First-principles data

tetragonal TiO$_{2}$ (titanium(IV) oxide) (P4$_{2}$/mnm), (100) surface plane, rutile structure, 18.4 Å thick slab, O-terminated on both sides, relaxed in a (1×1) surface cell, cleaved between atomic planes 0.50 Å apart by r2SCAN (remark: may be a surface state) -> ionisation potential (vacuum level minus highest occupied level) 7.82 eV
hexagonal AlN (aluminium nitride) (P6$_{3}$mc), (10$\bar{1}$0) cleavage with H occupying interstitial sites on the fracture plane, wurtzite, 1.62 H atoms/nm² (1 per 4 primitive surface cells), charge-neutral supercell, cleaved across an interlayer spacing of 1.79 Å, both faces terminated by Al and N, H at the relaxed surface after cleavage by r2SCAN (remark: may depend on the slab's thickness; may be a surface state) -> vacuum-referenced binding energy of the highest occupied state of the H-bearing face 3.89 eV
SiC (P63mc), cleavage through a sheet of interstitial H in the (0001) plane, 4H polytype, 12.2 H per nm² or 1 per primitive cell of the plane, neutral cell, cut between atomic planes 1.89 Å apart, with Si outermost on one side and C on the other, with H on the relaxed surface after cleaving by r2SCAN (remark: may depend on the slab's thickness; may be a surface state) -> depth of the highest filled level below the vacuum level (of the face with H, on the side cut with C outermost) 2.57 eV